At the HSE06 (partly with r2SCAN force constants) + T-matrix and Boltzmann transport level, an As_i center in 4H-silicon carbide (4H host, 1×10²⁰ defects per cm³ in charge state +5, single-mode RTA at 300 K, scattering by free electrons and holes omitted) (remark: the same calculation in r2SCAN missed its lab check on dopants that give free carriers; the defect's scattering is probably a little low; from a small supercell, whose images affect the defect strongly) shows a cut-off frequency below which phonon modes account for 50% of the lattice heat conduction of 2.4 THz and a phonon mean free path at 50% cumulative thermal conductivity of 1800 nm.